r2SCAN on r2SCAN+rVV10 geometries gives one Ne atom in non-crystalline SiO2 (at the migration bottleneck of one glass model, inside a ring with 7 Si and 7 O members, centred 2.26 Å from the nearest atom before gas insertion, tightest contact 2.43 Å from guest Ne to host O) (remark: not checked against measurements; a learned potential made the glass) a barrier to permeation (highest point of the easiest path through the glass, relative to the free gas) of 0.37 eV and a barrier to diffusion (highest point of the easiest path through the glass, relative to the lowest site) of 0.44 eV.
PBE0-D3(BJ) on r2SCAN+rVV10 geometries gives one He atom in amorphous SiO2 (OH/Si = 1/6, modeled as Si36O75H6) (bottleneck site of one supercell, within a ring formed by 11 Si and 11 O atoms, centred 1.54 Å from the closest atom of the undistorted network, shortest contact He···H = 1.78 Å) (remark: not checked against measurements; the glass is a bond-switching model) a barrier to permeation (highest point of the easiest path through the glass, relative to the free gas) of 0.22 eV and a barrier to diffusion (highest point of the easiest path through the glass, relative to the lowest site) of 0.28 eV.
r2SCAN+rVV10 predicts that one Kr atom in fluorinated silicate glass (SiOF) containing 7 at.% F (Si36F8O68 cell) (bottleneck site of one supercell, within a ring formed by 11 Si and 11 O atoms, centred 1.65 Å from the closest atom of the undistorted network, shortest contact Kr···F = 2.71 Å) (remark: not checked against measurements; the glass is a bond-switching model) has a barrier to permeation (highest point of the easiest path through the glass, relative to the free gas) of 1.34 eV, a barrier to diffusion (highest point of the easiest path through the glass, relative to the lowest site) of 1.62 eV and a zero-point correction to the barrier to permeation of 0.02 eV.
r2SCAN on r2SCAN+rVV10 geometries predicts that one Kr atom in a-SiC:H (42 at.% H, Si40C44H60) (at one supercell's bottleneck, with a closest Kr–H contact of 2.46 Å and its centre 1.53 Å from the nearest atom of the empty host) (remark: not checked against measurements; the glass is a bond-switching model) has a barrier to permeation (highest point of the easiest path through the glass, relative to the free gas) of 1.95 eV and a barrier to diffusion (highest point of the easiest path through the glass, relative to the lowest site) of 1.74 eV.
PBE0-D3(BJ) on r2SCAN+rVV10 geometries predicts that one He atom in non-crystalline Ta2O5 (at the migration bottleneck of one glass model, inside a ring with 7 Ta and 7 O members, centred 1.73 Å from the nearest atom before gas insertion, tightest contact 2.09 Å from guest He to host O) (remark: not checked against measurements; a learned potential made the glass) has a barrier to permeation (highest point of the easiest path through the glass, relative to the free gas) of 0.77 eV and a barrier to diffusion (highest point of the easiest path through the glass, relative to the lowest site) of 0.78 eV.
r2SCAN+rVV10 gives one NO molecule in phosphosilicate glass with one P to eight Si (modelled as Si32P4O74) (remark: not checked against measurements; the glass is a bond-switching model; the search can miss sites where the gas takes an electron or reacts) a barrier to permeation (highest point of the easiest path through the glass, relative to the free gas, median over 5 cells) of 0.54 eV, a barrier to permeation with zero-point energy (highest point of the easiest path through the glass, relative to the free gas, median over 5 cells) of 0.58 eV, a barrier to diffusion (highest point of the easiest path through the glass, relative to the lowest site, median over 5 cells) of 0.88 eV and a barrier to diffusion with zero-point energy (highest point of the easiest path through the glass, relative to the lowest site, median over 5 cells) of 0.90 eV.
PBE0-D3(BJ) on r2SCAN+rVV10 geometries predicts that one Cl2 molecule in porous OSG (SiCOH) with CH3/Si = 2/3 (Si27C18O45H54 cell) (at one supercell's bottleneck, with a closest Cl–H contact of 3.04 Å and its centre 2.9 Å from the nearest atom of the empty host) (remark: not checked against measurements; the glass is a bond-switching model; for the intact gas, which may also react with the glass; what the saddle joins is unconfirmed; one of the path's saddles is unconfirmed, so the barrier may be too low; the top is approximate, as no saddle converged) has a barrier to permeation (highest point of the easiest path through the glass, relative to the free gas) of -0.28 eV and a barrier to diffusion (highest point of the easiest path through the glass, relative to the lowest site) of 0.13 eV.
r2SCAN+rVV10 gives one H2 molecule in non-crystalline Nb2O5 (at the migration bottleneck of one glass model, inside a ring with 6 Nb and 6 O members, centred 2.01 Å from the nearest atom before gas insertion, tightest contact 2.27 Å from guest H to host O) (remark: not checked against measurements; a learned potential made the glass; bonds of the glass change) a barrier to permeation (highest point of the easiest path through the glass, relative to the free gas) of 0.18 eV, a barrier to diffusion (highest point of the easiest path through the glass, relative to the lowest site) of 0.38 eV and a zero-point correction to the barrier to permeation of 0.10 eV.
rev-vdW-DF2 on r2SCAN+rVV10 geometries gives one CO molecule in methyl-terminated OSG (SiCOH) with Me/Si = 1.0 (Si22C22O33H66 cell) (at one supercell's bottleneck, with a closest C–H contact of 2.55 Å and its centre 1.36 Å from the nearest atom of the empty host) (remark: not checked against measurements; the glass is a bond-switching model; a lower path may be missing; the top is approximate, as no saddle converged) a barrier to permeation (highest point of the easiest path through the glass, relative to the free gas) of 0.23 eV and a barrier to diffusion (highest point of the easiest path through the glass, relative to the lowest site) of 0.44 eV.
r2SCAN on r2SCAN+rVV10 geometries predicts that one H2 molecule in amorphous Si4O5N2 (at one cell's bottleneck, in a ring of 7 Si, 3 N and 4 O atoms, centred 2.22 Å from the nearest atom of the undisturbed glass, closest contact H to O 2.25 Å) (remark: not checked against measurements; a learned potential made the glass) has a barrier to permeation (highest point of the easiest path through the glass, relative to the free gas) of 0.34 eV and a barrier to diffusion (highest point of the easiest path through the glass, relative to the lowest site) of 0.36 eV.
PBE0-D3(BJ) on r2SCAN+rVV10 geometries predicts that one Cl2 molecule in amorphous organosilicate dielectric (SiCOH) averaging 0.33 methyl groups per silicon atom (simulated as Si30C10O55H30) (bottleneck site of one supercell, within a ring formed by 13 Si and 13 O atoms, centred 1.66 Å from the closest atom of the undistorted network, shortest contact Cl···H = 2.61 Å) (remark: not checked against measurements; the glass is a bond-switching model; a lower path may be missing) has a barrier to permeation (highest point of the easiest path through the glass, relative to the free gas) of 0.74 eV and a barrier to diffusion (highest point of the easiest path through the glass, relative to the lowest site) of 1.24 eV.
rev-vdW-DF2 on r2SCAN+rVV10 geometries gives one Ar atom in amorphous SiBCN with 8% H (modelled as Si28B24N54C8H10) (at one cell's bottleneck, in a ring of 8 Si, 3 B and 11 N atoms, centred 1.98 Å from the nearest atom of the undisturbed glass, closest contact Ar to H 2.27 Å) (remark: not checked against measurements; the glass is a bond-switching model) a barrier to permeation (highest point of the easiest path through the glass, relative to the free gas) of 1.64 eV.